We ran HSE06 hybrid DFT on trigonal cerium bismuth thorium oxide (Ce8BiTh3O24) (P-3m1) and found that its calculated electronic band gap is 0.78 eV.
We ran r2SCAN meta-GGA on tetragonal intermetallic NbNi4Pb (P4/nmm) and found that its E_f is -0.14 eV/atom.
When cubic calcium magnesium oxide (Ca3MgO) (Pm-3m) is calculated with r2SCAN meta-GGA, the E_f is -1.24 eV/atom.
We ran r2SCAN+rVV10 on a (001) slab of tetragonal cesium gold hydride (Cs2AuH2) (I4/mmm) and found that its workfunction is 2.22 eV.
We ran r2SCAN meta-GGA on orthorhombic CaY4AgAlBi (Ima2) and found that its volume per atom is 27.8 Å³ per atom.
When a (001) slab of monoclinic intermetallic Sr2La4Ni7Ru5 (C2/m) (no spin) is calculated with r2SCAN meta-GGA, the surface energy γ is 0.86 J m⁻².
When Al2Mo3O12 (Pbcn) is calculated with r2SCAN meta-GGA, the volume per atom is 15.2 Å³ per atom.
We ran HSE06 hybrid DFT on orthorhombic zinc gallium tin nitride (ZnGa2SnN4) (Pmn21) and found that its calculated electronic band gap is 2.11 eV.
We ran HSE06 hybrid DFT on La2CdO2Se2 (P42/nmc) and found that its calculated smallest direct band-gap energy E_g,dir is 3.03 eV. Measurements on it find a band gap of 3.3 eV (tetragonal, approximate).
We ran r2SCAN+rVV10 on a (010) slab of orthorhombic LiYGeSe4 (Pnma) (remark: perhaps lowered by a distortion) and found that its surface energy γ is 0.65 J m⁻².
When Sb(BF4)F4 (Cmcm) is calculated with r2SCAN+rVV10, the rigidity modulus is 9 GPa and the Young's modulus is 22 GPa.
When a (111) slab of cubic cesium thallium bismuth oxide (Cs2TlBiO3) (P213) is calculated with r2SCAN meta-GGA, the surface energy γ is 0.28 J m⁻².
We ran r2SCAN+rVV10 on triclinic GdIn11Ge6Te36 (P1) (remark: the magnetic order is undecided) and found that its highest magnetic moment on any atom is 7.03 Bohr magnetons, its magnetization is 0.04 T and its energy change from FM to the most stable non-FM ordering is 0.0 meV per magnetic atom.
When a (211) slab of tetragonal zirconium nickel arsenide (ZrNi4As2) (P42/mnm) (no spin) is calculated with DFT-LDA, the workfunction is 4.76 eV.
We ran the study of a defect (r2SCAN+rVV10, along one configuration coordinate) on a substitutional C impurity at the N site (CN) in orthorhombic gallium aluminum nitride (GaAl2N3) (Cmc21) and found that its width of the acceptor-related luminescence band at room temperature is 0.56 eV and its Huang-Rhys factor of the defect is 9.1.
We ran r2SCAN meta-GGA on cubic perovskite KPaO3 and found that its bulk elastic modulus is 144 GPa.